First-principles data

Calculations on C2H8ClNOSn in P-1 with r2SCAN+D3(BJ) yield a mass density of 2.240 g/cm³, an average nearest-neighbor distance of 1.368 angstrom, a lattice parameter a of 5.630 angstrom, a cell length b of 6.815 angstrom, a c of 8.796 angstrom and an average of the 2 shortest interatomic distances from the Sn site of 1.683 angstrom.
Calculations on Ca4Zr3O10 in I4/mmm with HSE06 yield a mass density of 4.135 g/cm³, an average nearest-neighbor distance of 2.159 angstrom, a lattice parameter a of 4.103 angstrom, a c of 28.33 angstrom and an average Ca-site bond length (first coordination sphere) of 2.827 angstrom.